DFT results

Calculations on Rb₂PdBrCl₂I (Amm2) with rVV10 yield an effective mass of electrons of 0.73 mₑ. Calculations on WO₂Cl₂ (Cc) with r2SCAN+rVV10 yield an effective mass of electrons of 0.76 mₑ. Calculations on Ba₄SnGeO₈ (Pm) with GAM yield an effective mass of electrons of 0.45 mₑ. With DFT-LDA, we obtain for Cs₂MgBr₄ (I4/mmm) an effective mass of electrons of 0.33 mₑ. Calculations on BiSb₅Se₄S₂Te₃ (P1) with rev-vdW-DF2 yield an effective mass of electrons of 0.13 mₑ. With r2SCAN meta-GGA, we obtain for Mg₅STe₄ (I4̄m2) an effective mass of electrons of 0.27 mₑ. With DFT-LDA, we obtain for ScGa₂F₉ (P3̄m1) an effective mass of electrons of 0.56 mₑ. With r2SCAN+D3(BJ), we obtain for Bi₃Sb₃Se₄S₂Te₃ (P1) an effective mass of electrons of 0.15 mₑ. Calculations on Rb2KAt3 (P-3m1) with BEEF-vdW yield an effective mass of electrons of 0.29 mₑ. Calculations on Mg₃HfTi₂N₆ (C2/m) with DFT (PBEsol) (remark: doubtful) yield an effective mass of electrons of 0.39 mₑ. Calculations on AuSbS₂ (P1̄) with HSE06 hybrid DFT yield an effective mass of electrons of 0.36 mₑ. Calculations on AuAlS2 (C2/c) with r2SCAN+SOC yield an effective mass of electrons of 0.27 mₑ.